First-principles data

crystal  symmetry  case  functional  remark  result
hafnon (hafnium(IV) silicate)  -  nitrogen-hydrogen pair (N_O–Hᵢ), charge +2, atom: Hf with 7 O at 2.01 to 2.43 Å and 1 N at 2.20 Å, 2.2 Å from the defect  HSE06 ΔSCF on r2SCAN geometries  such values missed their lab check, which had only other elements; the frozen core may make Hf's shifts 10 to 20% too large  core-level Hf 4f binding-energy shift (relative to the perfect crystal) 0.65 eV
low-cristobalite SiO₂(101) (single-silanol coverage: 4.9 nm⁻²)  -  band of the Si-O stretch of OH bonded to Si (mixed with the bend of OH bonded to Ge; motion of the slab's own bonds; 4 modes per cell) at the reacting site before the step Ge-O-H* + Hf(NMe2)4 → Ge-O-Hf(NMe2)3* + HNMe2 (earlier: GeCl4 binds at O-H and loses Cl as HCl, then H2O replaces the grafted group's Cl with OH, releasing HCl (three times)), 1.6 nm² cell  r2SCAN+rVV10  such values missed their lab check in r2SCAN+rVV10  harmonic wavenumber of the band's lowest mode 904 cm-1; harmonic wavenumber of the band's highest mode 953 cm-1; harmonic wavenumber (as seen by a field normal to the surface) 932 cm-1; harmonic wavenumber (as seen by a field parallel to the surface) 921 cm-1
Cd  P63/mmc  (10-10) surface, 15.4 Å slab, relaxed in the 1×1 cell, cut between atomic planes 1.71 Å apart, for the outermost Cd atom  DFT-r2SCAN  may depend on the slab's thickness  outward displacement from the bulk site 0.01 Å; lateral displacement from the bulk site 0.00 Å; Bader charge 0.02 e; shortest Cd-Cd distance 2.96 Å
bixbyite In2O3  Ia-3  Ir on In's site, charge +2, spin 1, on the In site with 6 O at a mean 2.18 Å, about Ci symmetry, nucleus: In with 6 O at 2.10 to 2.37 Å, 3.37 Å from the atom with the most spin, mean of 2 alike  DFT-HSE06  the isotropic part lacks core polarization  principal ¹¹⁵In hyperfine value (smallest in size) 33.7 MHz; principal ¹¹⁵In hyperfine value (middle in size) 35.1 MHz; principal ¹¹⁵In hyperfine value (largest in size) 46.5 MHz
hydroxylated monoclinic HfO₂(1̄11) with 2.3 terminal OH and 2.3 bridging OH per nm², after 3.1 exchanges per nm² of OH for Cl  -  one impact of a neutral 50 eV Ar atom, incident along the normal, aimed at a point 0.1 Å from the highest Hf atom, on a line that passes 1.87 Å from O at the top and 0.10 Å from Hf 1.0 Å below the top, slab at 0 K, depths below the host's highest atom, negative above it  r2SCAN molecular dynamics  the pseudopotentials make the closest collision's repulsion too high; one trajectory, not a mean  distance from the projectile to its nearest atom (at 0.8 fs) 3.66 Å; distance from the projectile to its nearest atom (at 5 fs) 3.17 Å; distance from the projectile to its nearest atom (at 9.2 fs) 2.74 Å; distance from the projectile to its nearest atom (at 13.4 fs) 2.41 Å; distance from the projectile to its nearest atom (at 17.7 fs) 2.04 Å; distance from the projectile to its nearest atom (at 23.6 fs) 1.39 Å
a-Ta₃N₅  -  reaction Ta-N + H2S → Ta-SH + H-N of one molecule with one Ta-N bond, at one 2.06 Å bond picked for a low transition state, with the attacked Ta bonded to 6 N, and the leaving N to 3 Ta at angles of 100° and 144° to the bond, in the product  r2SCAN+rVV10  a learned potential made the glass; other bonds change too; the molecule falls apart with no barrier; the search may have missed a lower form  Bader charge of the attacked Ta 2.57 e; Bader charge of the leaving N -1.53 e; Bader charge of the molecule's S -0.53 e; Bader charge of the transferred H 0.41 e
TS of the oxidative addition IrCl₃(g) + N₂H₄(g) → Ir(NH₂)₂Cl₃(g)  -  singlet path, step 2 of 2  ωB97X-D3(BJ)  -  N-N distance (bond that the reaction breaks) 1.42 Å; N-N Mayer bond order (bond that the reaction breaks) 1.10; Ir-N distance (shorter bond that the reaction forms) 1.95 Å; Ir-N Mayer bond order (shorter bond that the reaction forms) 0.82; Ir-N distance (longer bond that the reaction forms) 2.66 Å; Ir-N Mayer bond order (longer bond that the reaction forms) 0.08
hydroxylated anatase TiO₂(001) at a terminal OH coverage of 4.7 nm⁻²  -  surface Ti atom (bonded to 5 O, and to Cl of the adsorbate; 1.6 Å below the adsorbate-free surface's top heavy atom; one of 3 alike) beside intact adsorbed ZrCl4, coverage 0.78 per nm²  r2SCAN+rVV10  the real surface's full reconstruction is left out  shortest bond length Ti-O 1.88 Å; longest bond length Ti-O 1.98 Å; bond length Ti-Cl (to the adsorbate) 2.53 Å
the reaction N2H4* → 2 NH2* on Ir(211) precovered with 1.6 acac per nm²  -  1.82 nm² cell, acac: acetylacetonate  RPBE//rev-vdW-DF2  not checked against measurements; the layer rearranges into a higher form than its reference, and a lower one may exist; the layer has a lower arrangement that the search missed; the search may have missed a lower arrangement of the layer  reaction energy (each species adsorbed separately) -1.86 eV
MoS₂ monolayer with S partially exchanged for Cl (2.9 × 10¹⁴ cm⁻²)  -  recoil ejection of MoCl2 from the surface, kick along the outward normal to the group MoCl2 as a whole with ligands that it shared with its neighbours, which has 4 Mo-S and 4 Cl-Mo bonds to the surface and whose Mo lies 1.90 Å below the highest atom, 1.40 nm² cell at 0 K, one trajectory after a recoil of 13.12 eV  r2SCAN molecular dynamics  -  rise of the MoCl2 (at 14.8 fs) 0.550 Å; rise of the MoCl2 (at 30.71 fs) 1.05 Å; rise of the MoCl2 (at 49.44 fs) 1.53 Å; rise of the MoCl2 (at 72.46 fs) 2.06 Å; rise of the MoCl2 (at 97.45 fs) 2.57 Å; rise of the MoCl2 (at 125.57 fs) 3.06 Å
hydrogen interstitial in melt-quenched amorphous InGaZnO₄ (270 K/ps)  -  168-atom sample no. 4  HSE06 + transition-state theory with r2SCAN prefactors  a learned potential made the glass; the activation energy is too high, to judge by measurements  log10 of the diffusivity's Arrhenius prefactor in cm²/s (charge +1, 100 to 400 °C) -1.7
clean Co(0001)  -  surface Co atom (bonded to 9 Co, and to F of the adsorbate; level with the adsorbate-free surface's top heavy atom; one of 7 alike) beside the adsorbed product of the step WF6 → WF5* + F*, coverage 1.19 per nm²  RPBE ΔSCF on r2SCAN+rVV10 geometries  its lab check passed, but had no case like this; the product may have lower forms; about the mean of a spin-split line  core-level Co 2p3/2 binding-energy shift (relative to the substrate's own line) -0.19 eV
the aqueous cleavage of the Si-H bond of SiF3-H by acid hydrolysis with H3O⁺  -  3 further explicit waters, etchant at 1 mol/L, associative path  B3LYP-D4/C-PCM  this method missed its lab check; probably too high, as the hydronium must stay beside the bond  Gibbs energy rise at 25 °C (between the two points that set ωB97M-V's barrier) 121.7 kJ/mol
AlCl3 adsorbed on Al/Sc-terminated Al3Sc(111) precovered with 8.6 Cl per nm²  -  1.16 nm² cell  rev-vdW-DF2  this method missed its lab check on clean surfaces; an adsorbed state may be short-lived; it binds differently on the clean surface  change in adsorption energy from the clean surface (positive if weaker) 1.44 eV
reactant complex (RC) of the protolysis MoCl₄(g) + CH₃SH(g) → Mo(CH₃S)Cl₃(g) + HCl(g)  -  triplet  ωB97X-D3(BJ)  -  Mo-Cl distance (bond that the reaction breaks) 2.25 Å; Mo-Cl Mayer bond order (bond that the reaction breaks) 1.05; H-S distance (bond that the reaction breaks) 1.34 Å; H-S Mayer bond order (bond that the reaction breaks) 0.94; Mo-S distance (bond that the reaction forms) 2.57 Å; Mo-S Mayer bond order (bond that the reaction forms) 0.54
C  Fd-3m  O on C's site next to a vacancy of C, net spin 0 μB at charge +2 and 1 μB at charge +1  DFT-HSE06  may be a broken-symmetry spin state  mass-weighted displacement ΔQ between the charge states (+2/+1) 0.37 amu^½ Å; largest displacement of an atom between the charge states (+2/+1) 0.04 Å
ZrC  Fm-3m  Nb on Zr's site, rich limits set by the pure elements or spontaneous vacancies, ignoring other compounds  DFT-r2SCAN  not checked against measurements  solution energy (Zr-rich, Nb from bulk Nb) -0.49 eV; solution energy (C-rich, Nb from bulk Nb) -1.64 eV
gaseous MgCl(NEtMe)  -  name: chloro(ethylmethylamido)magnesium  binary-encounter-Bethe (BEB) theory on G0W0 levels//ωB97X-D3(BJ)  not checked against measurements  total electron-impact ionization cross section at 8 eV 0.00335 Å²; total electron-impact ionization cross section at 10 eV 0.408 Å²; total electron-impact ionization cross section at 12 eV 1.06 Å²; total electron-impact ionization cross section at 15 eV 3.17 Å²; total electron-impact ionization cross section at 20 eV 7.26 Å²; total electron-impact ionization cross section at 30 eV 12.9 Å²
reaction W(CH3)* → W* + CH3* on Si-terminated tetragonal WSi2(112) precovered with 4.8 CH per nm²  -  1.24 nm² cell  harmonic transition-state theory on optB88-vdW//rev-vdW-DF2  the same calculation in rev-vdW-DF2 missed its lab check on clean surfaces' barriers; the layer rearranges into a higher form than its reference, and a lower one may exist; the surface itself rearranges; only an estimate, as no saddle converged  log10 of the backward rate constant in s⁻¹ (300 °C, per site at unit coverages) 0.3
one He atom on free-standing monolayer H-phase MoSe₂ with a single Se → O substitution in the upper Se layer  -  -  r2SCAN+rVV10  -  zero-point correction to the energy relative to the free gas (at the transition state for passing through) 0.089 eV
4H-carborundum  -  boron-magnesium pair (BSi–MgSi), on the quasi-cubic site of Si and the quasi-cubic site of Si, net spin 3 μB at charge 0 and 2 μB at charge -1, in a metastable form at charge -1  HISS  the spin is unsure; this method missed its lab check  transition level above valence band (0/-1) 0.88 eV; transition level below conduction band (0/-1) 2.80 eV
clean Al(111)  -  surface Al atom (bonded to 6 Al, and to Cl and Ti of the adsorbate; 0.3 Å above the adsorbate-free surface's top heavy atom) beside the adsorbed product of the step TiCl4 → TiCl3* + Cl*, coverage 0.91 per nm²  r2SCAN ΔSCF on r2SCAN+rVV10 geometries  its lab check passed, but had no case like this; the product may have lower forms  core-level Al 2p3/2 binding energy (from the Fermi level, calibrated to one measured line) 73.12 eV; core-level Al 2p3/2 binding-energy shift (relative to the substrate's own line) 0.47 eV; initial-state part of the Al 2p3/2 shift (relative to the substrate's own line) 0.51 eV; final-state (screening) part of the Al 2p3/2 shift (relative to the substrate's own line) -0.04 eV
clean Rh(111)  -  ordered monolayer of the phosphonic acid C6H6F9O3P (R-PO(OH)2 → RPO3H* + ½ H2, R = 1H,1H,2H,2H-perfluorohexyl), 2.3 molecules per nm², 1 per cell  rev-vdW-DF2  not checked against measurements  reaction energy per molecule (from the uncoated surface and the gas, negative if favourable) -1.50 eV; reaction energy per area (from the uncoated surface and the gas, negative if favourable) -3.4 eV/nm²; work function of the uncoated surface 5.46 eV
CH₃CH(CH₂)CH₃ ligand dissociation Al(CH₃CH(CH₂)CH₃)3* → Al(CH₃CH(CH₂)CH₃)2* + CH₃CH(CH₂)CH₃* on the Al/Ni-terminated (110) surface of NiAl at a CH₂CHCH₂ precoverage of 1.8 nm⁻²  -  1.64 nm² cell  rev-vdW-DF2  this method missed its lab check on clean surfaces' barriers; the barrier may be too high, as the path starts above the reactants' lowest state; the saddle has no imaginary mode on a rigid slab; the layer rearranges into a higher form than its reference, and a lower one may exist; any barrier to entering the layer is left out  energy of the transition state relative to the gas-phase reactant -0.90 eV
solid Fe(C5H6ClO2)3 (C5H6ClO2 has SMILES CC(=O)C(Cl)=C(C)[O-])  -  molecular crystal, space group C2/c, 2 formula units per primitive cell  rev-vdW-DF2  -  density 1.655 g/cm³; lattice constant along the unique axis 9.286 Å
aluminium nitride  -  zinc-hydrogen pair (Zn_Al–Hᵢ), charge +1, spin 1/2, about Cs symmetry, nucleus: N with 3 Al at 1.86 to 1.90 Å and 1 Zn at 1.89 Å, 3.35 Å from the atom with the most spin, mean of 2 alike  r2SCAN on HSE06 geometries  in a test radical the isotropic part was over 25% off the all-electron value  isotropic ¹⁴N hyperfine coupling a 5.65 MHz; axial ¹⁴N hyperfine coupling b (A∥ = a + 2b) 6.04 MHz
polar Pca2_1 Hf₀.₅Zr₀.₅O₂(001) slab between the O faces of two IrO₂(100) electrodes shorted together  -  8 cation planes thick, ordered alloy, rutile IrO2 strained to fit the film, abrupt single-domain model, polarization counted from cubic fluorite, with 1 O removed for each outermost cation at its top interface, polarized toward the top interface  TASK on r2SCAN+rVV10 geometries  the same calculation in HSE06 missed its lab check; some inner layers became tetragonal or distorted; an electrode reconstructed  electron barrier (interface that the polarization points away from) 4.20 eV; electron barrier (interface that the polarization points toward) 2.05 eV; hole barrier (interface that the polarization points away from) 1.14 eV; hole barrier (interface that the polarization points toward) 3.29 eV
non-crystalline In–Ga–Zn oxide with [In]:[Ga]:[Zn] = 3:2:1  -  O atom (bonded to 3 In and 1 Ga at 1.91 to 2.20 Å), defect-free, quenched sample 5  LAK on r2SCAN geometries  such values missed their lab check; a learned potential made the glass  quadrupole coupling C_Q of ¹⁷O -2.41 MHz
adlayer of acac on Al-terminated Ni₂Al₃(101̄1)  -  1.93 nm² cell, acac: acetylacetonate  r2SCAN+rVV10//rev-vdW-DF2  not checked against measurements; the surface itself rearranges; at best metastable in rev-vdW-DF2; a forced packing, past saturation  mean formation energy per adsorbate (4.7 per nm², against CH4(g), H2O(g) and H2(g)) 4.42 eV
the reaction SiH3Cl* → SiH3* + Cl* on Si-terminated NbSi2(10-12) precovered with 7.8 CH3 per nm²  -  1.53 nm² cell  harmonic transition-state theory on rev-vdW-DF2  this method missed its lab check on clean surfaces' barriers; the surface itself rearranges; the layer rearranges into a higher form than its reference, and a lower one may exist; the barrier may be too high, as the path starts above the reactants' lowest state; may include a further rebuilding of the surface; the barrier may be too low, as DFT didn't follow the whole path  log10 of the forward rate constant in s⁻¹ (200 °C) 4.4; log10 of the forward rate constant in s⁻¹ (300 °C) 5.9; log10 of the forward rate constant in s⁻¹ (400 °C) 6.9; log10 of the backward rate constant in s⁻¹ (300 °C, per site at unit coverages) 1.5
F-43m ZnTe containing 2.8×10²⁰ cm⁻³ of Br_Te defects (1.56% of Te sites)  -  periodic array of neutral dopants, at the undoped r2SCAN+rVV10 lattice, no spin-orbit coupling  DFT-r2SCAN  the same calculation in HSE06 missed its lab check  rise of the absorption edge (undoped host with as many electrons in rigid bands) 0.534 eV; optical effective mass (undoped host with as many electrons in rigid bands) 0.232 m_e; unscreened plasma energy (undoped host with as many electrons in rigid bands) 1.29 eV
pristine (110) surface of rutile SnO₂  -  ordered monolayer of the alcohol C12H26O (R-OH → RO* + H*, R = dodecyl, H* on a surface anion), 3.11 molecules per nm², 2 per cell  rev-vdW-DF2  not checked against measurements; sensitive to the slab's thickness  reaction energy per molecule (from the uncoated surface and the gas, negative if favourable) -2.61 eV; reaction energy per area (from the uncoated surface and the gas, negative if favourable) -8.1 eV/nm²